Simulation summary

r2SCAN+rVV10 run on Li4Tb3DyTe8 (#166) finished: distance to the next valence band = 0.00 eV
r2SCAN+rVV10 run on PbPaNS2 (P4/nmm) finished: distance to the next valence band = 0.00 eV
DFT (r2SCAN) run on Ba2ZnMoN4 (#59) finished: distance to the next valence band = 0.15 eV
r2SCAN+rVV10 run on C10H12O4 (P21/c) finished: distance to the next valence band = 0.00 eV
DFT (r2SCAN) run on Tl3WO3F3 (R3) finished: distance to the next valence band = 0.54 eV
DFT (r2SCAN) run on CsLiAc2O4 (#63) finished: distance to the next valence band = 0.00 eV
DFT (r2SCAN) run on AcAgHg2F8 (#119) finished: distance to the next valence band = 0.01 eV
DFT (r2SCAN) run on TlCa2TaO6 (R3) finished: distance to the next valence band = 0.00 eV
DFT (r2SCAN) run on YCu3Te3 (R-3) finished: distance to the next valence band = 0.00 eV
r2SCAN+rVV10 run on Na3Sr3Sb2P (#189) finished: distance to the next valence band = 0.23 eV
r2SCAN+rVV10 run on C7H5NOS (#2) finished: distance to the next valence band = 0.04 eV
r2SCAN+rVV10 run on Cs2LiCl3 (#63) finished: distance to the next valence band = 0.00 eV
r2SCAN+rVV10 run on Cs2NaAlP2 (Ibam) finished: distance to the next valence band = 0.19 eV
r2SCAN+rVV10 run on Tl4USe5 (I4/m) finished: distance to the next valence band = 0.00 eV
r2SCAN+rVV10 run on C7H12CuN5S3 (#11) finished: distance to the next valence band = 0.00 eV
DFT (r2SCAN) run on SrNb4O11 (#182) finished: distance to the next valence band = 0.00 eV